Simulation summary

LaFe6Pd2TlSb24 (P2)
functional: PBEsol
density: 8.30 g/cm3
decomposition energy (negative if stable): -10 meV atom⁻¹

SSe2Zr (P2_1/m, monoclinic)
functional: r²SCAN+rVV10
density: 5.13 g/cm3
decomposition energy (negative if stable): -14 meV atom⁻¹
cohesion energy: 4.95 eV per atom

CdCs2GeO4 (Pca2_1, orthorhombic)
functional: r²SCAN+rVV10
density: 5.57 g/cm3
decomposition energy (negative if stable): 4 meV atom⁻¹
cohesion energy: 4.08 eV per atom

Ag2MoO6W (Fm-3m, cubic)
functional: r2SCAN
density: 8.32 g/cm3
decomposition energy (negative if stable): 183 meV atom⁻¹
cohesion energy: 5.21 eV per atom
density of states at the Fermi level: 0.25 per eV per atom